First-principles data

Zn$_{2}$Si (P$\bar{3}$m1, #164) / GGA-PBEsol (remark: doubtful) / ρλ along the c-axis: 5.583 10⁻¹⁶ Ω m²
Ca$_{2}$RhSi (Amm2, #38) / r²SCAN / EPC constant λ: 0.337 / conduction-electron mean free path at 300 K: 7.240 nm
Mo$_{6}$B$_{2}$Ge (P312, #149) / HSE / bulk modulus K: 198 GPa
AlW$_{2}$C$_{2}$ (Immm, #71) / HSE12s+SOC / atomic volume: 11 Å^3/atom